Ni<sub>2</sub>SrKH<sub>6</sub> in Fm-3m was studied in r2SCAN meta-GGA, where its smallest principal plasma frequency ħω_p equals 3.01 eV, its ratio of the second-largest to the largest principal plasma energy equals 1, its solar-weighted absorptance of a planar surface equals 55 %, its luminous transmittance in daylight (10 nm film) equals 55 %, its plasmonic quality factor −ε<sub>1</sub>/ε<sub>2</sub> at 633 nm equals 0.42 and its reflectance at 633 nm equals 53 %.
NdSr<sub>3</sub>O<sub>4</sub> in Pm-3m was studied in r2SCAN meta-GGA, where its smallest principal plasma frequency ħω_p equals 3.86 eV, its ratio of the second-largest to the largest principal plasma energy equals 1, its solar-weighted absorptance of a planar surface equals 54 %, its luminous transmittance in daylight (10 nm film) equals 94 %, its plasmonic quality factor −ε<sub>1</sub>/ε<sub>2</sub> at 633 nm equals 0.83 and its reflectance at 633 nm equals 41 %.
NbNa<sub>4</sub>O<sub>4</sub> in P2/c was studied in r2SCAN meta-GGA, where its smallest principal plasma frequency ħω_p equals 0.02 eV, its ratio of the second-largest to the largest principal plasma energy equals 0.96, its solar-weighted absorptance of a planar surface equals 69 %, its luminous transmittance in daylight (10 nm film) equals 93 %, its plasmonic quality factor −ε<sub>1</sub>/ε<sub>2</sub> at 633 nm equals 0.00 and its reflectance at 633 nm equals 6 %.
Mo<sub>7</sub>NbK<sub>8</sub>O<sub>24</sub> in Pm-3m was studied in r2SCAN meta-GGA, where its smallest principal plasma frequency ħω_p equals 4.61 eV, its ratio of the second-largest to the largest principal plasma energy equals 1, its solar-weighted absorptance of a planar surface equals 42 %, its luminous transmittance in daylight (10 nm film) equals 97 %, its plasmonic quality factor −ε<sub>1</sub>/ε<sub>2</sub> at 633 nm equals 1.45 and its reflectance at 633 nm equals 55 %.
W<sub>6</sub>O<sub>15</sub>N in Pmma was studied in r2SCAN meta-GGA, where its smallest principal plasma frequency ħω_p equals 1.05 eV, its ratio of the second-largest to the largest principal plasma energy equals 0.28, its solar-weighted absorptance of a planar surface equals 59 %, its luminous transmittance in daylight (200 nm film) equals 15 %, its plasmonic quality factor −ε<sub>1</sub>/ε<sub>2</sub> at 555 nm equals 0.00 and its reflectance at 555 nm equals 26 %.
KW3S3 in P63/m was studied in r2SCAN meta-GGA, where its smallest principal plasma frequency ħω_p equals 0.04 eV, its ratio of the second-largest to the largest principal plasma energy equals 0.01, its solar-weighted absorptance of a planar surface equals 68 %, its luminous transmittance in daylight (200 nm film) equals 7 %, its plasmonic quality factor −ε<sub>1</sub>/ε<sub>2</sub> at 555 nm equals 0.00 and its reflectance at 555 nm equals 31 %.
Sc<sub>4</sub>ON<sub>3</sub> in Pm-3m was studied in r2SCAN meta-GGA, where its smallest principal plasma frequency ħω_p equals 4.54 eV, its ratio of the second-largest to the largest principal plasma energy equals 1, its solar-weighted absorptance of a planar surface equals 51 %, its luminous transmittance in daylight (200 nm film) equals 43 %, its plasmonic quality factor −ε<sub>1</sub>/ε<sub>2</sub> at 555 nm equals 0.00 and its reflectance at 555 nm equals 7 %.
Within r2SCAN meta-GGA, Ti<sub>9</sub>GaMg<sub>2</sub>N<sub>12</sub> in P-3m1 is found to have a smallest principal plasma frequency ħω_p of 5.09 eV, a ratio of the second-largest to the largest principal plasma energy of 1, a solar-weighted absorptance of a planar surface of 45 %, a luminous transmittance in daylight (10 nm film) of 74 %, a plasmonic quality factor −ε<sub>1</sub>/ε<sub>2</sub> at 633 nm of 0.22 and a reflectance at 633 nm of 27 %.